Computed values

- germanium dangling bond back-bonded to three O atoms with an F atom added, near the interface of GeO2 on germanium(111), in the amorphous GeO2, 5.9 Å away from interface 2: HSE06 (remark: one site in one model; its depth differs with its charge; the site was built around H, so may be tight; a lower structure may be missing; not checked against measurements) binding energy (positive if bound) relative to a free F atom (Fermi level at the VBM of Ge) 4.78 eV, binding energy (positive if bound) relative to a free F atom (Fermi level at mid-gap of Ge) 5.11 eV
- Sn on In's site with added F near the interface of amorphous HfO2 on amorphous In2O3, 0.3 Å into the amorphous In2O3 from interface 1: HISS (remark: one site in one model; its depth differs with its charge; not checked against measurements) binding energy (positive if bound) relative to a free F atom (Fermi level at the CBM of amorphous In2O3) 4.03 eV
- regular Si-Si bond plus F near the Si4O5N2-on-Si(001) interface, in the amorphous Si4O5N2, 0.1 Å away from interface 2: HISS (remark: one site in one model; a lower state of another sort isn't counted; its depth differs with its charge; not checked against measurements) binding energy (positive if bound) relative to a free F atom (charge 0 before and after) 3.73 eV, binding energy (positive if bound) relative to a free F atom (Fermi level at mid-gap of Si) 3.73 eV